* a shorted capacitor of polar (Pca21) HfO2 (111) between Ru(0001) electrodes, 6 cation planes thick, hcp Ru strained to fit the film, abrupt single-domain model, polarization counted from cubic fluorite, with 1/2 N added for each outermost cation at its top interface, polarized away from the top interface, at the interface that the polarization points away from: r²SCAN+rVV10 (remark: not checked against measurements) interfacial N–Ru contact density (N in the film, Ru in the electrode) 13.4 per nm², closest N(film)···Ru(electrode) contact 1.89 angstrom, average N(film)–Ru(electrode) bond length 1.95 angstrom, interfacial O–Ru contact density (O in the film, Ru in the electrode) 8.9 per nm², closest O(film)···Ru(electrode) contact 2.19 angstrom, average O(film)–Ru(electrode) bond length 2.27 angstrom